First-principles data

| Compound | Symmetry | Case | Method | Remark | Result |
|---|---|---|---|---|---|
| LuYSi₂O₇ | C2 | uniaxial [001] strain of -0.8% | HSE06@PBE | - | calculated lowest direct bandgap 6.610 eV |
| AlGaN₂ | P-4m2 | - | GGA-PBE | - | calculated lowest direct bandgap 2.459 eV |
| HfS₂ | - | nanosheet | HSE | - | electron affinity χ 4.86 eV |
| CuPt-ordered AlInP₂ | R3m | - | GGA-PBEsol | - | mean atomic volume 22.8 Å^3/atom |
| NbWMo2S5Se3 | - | sheet, +2% biaxial strain in its plane | GGA-PBE | - | mean density of states in a window of roughly ±0.2 eV centred on E_F 0.290 states/eV per atom; E_strained − E_unstrained 10.34 meV atom⁻¹; average in-plane stress σ_2D (+ tensile, − compressive) 2.683 N/m |
| NbMo₃S₄Se₄ | P3m1 | - | PBE+D3(BJ) | - | a 3.251 angstrom; unit cell dimension c 24.56 angstrom; density 6.092 g cm⁻³; mean NN distance 2.469 angstrom |
| NbZrN₂ | P3m1 | +2.25% [11-20]/[1-100] shear strain | GGA-PBE | - | mean density of states in a window of roughly ±0.4 eV centred on E_F 0.414 states/eV per atom; E_strained − E_unstrained 2.708 meV atom⁻¹; stress in shear 3.316 GPa |
| Co4HfZrSi4 | Cmmm | +1.5% uniaxial strain along [010] | GGA-PBE | - | a 5.261 angstrom; unit-cell parameter b 9.780 angstrom; unit cell dimension c 5.260 angstrom; density 7.581 g cm⁻³; mean NN distance 2.374 angstrom; shortest center-to-vertex distance in the Zr coordination polyhedron 2.884 angstrom |
| Sb2Se2Te | - | sheet | GGA-PBEsol | doubtful | ionization energy 5.45 eV |
| Cs4Au6S5 | P31m | +1.5% uniaxial strain along [0001], other dimensions held | GGA-PBEsol | - | E_strained − E_unstrained 0.291 meV atom⁻¹; applied uniaxial stress (σ > 0 for tension) 0.188 GPa |
| TiHfPb₂O₆ | Imm2 | - | GGA-PBE | doubtful | conduction-band effective mass 0.96 mₑ |
| SnSeTe | - | nanosheet, in the MoSeTe lattice | GGA-PBE | doubtful | work function 5.70 eV |
| CdMnSeTe | R3m | - | LDA | not the ground state | total magnetic moment per atom 1.24 μB/atom |
| TaTiN₂ | P-3m1 | - | GGA-PBE | - | E_form -1.17 eV per atom |
| B1 AgCl | - | (110) plane strained biaxially by +3% | GGA-PBEsol | - | E_strained − E_unstrained 4.124 meV atom⁻¹; mean in-plane stress (negative in compression) 1.140 GPa |
| ZnMgO₂ | P3m1 | - | rigid-ion Morse (force field) | - | K_0 134 GPa |